crystal & symmetry & case & functional & result \\
\hline
LaRu12 & I4/mmm & - & r²SCAN & volume 15.3 Å³ per atom \\
trigonal SrReTeO$_6$ & P312 & - & r²SCAN & lowest optical phonon at the zone centre (negative if imaginary) -381.1 cm⁻¹ \\
tetragonal Y$_2$SeO$_6$ & I-42m & -2% isotropic strain within the (110) plane & TPSSh & calculated band gap 4.85 eV \\
cubic Pb$_4$SO$_3$ & P-43m & - & PBEsol & lowest optical phonon at the zone centre (negative if imaginary) -88.19 cm⁻¹ \\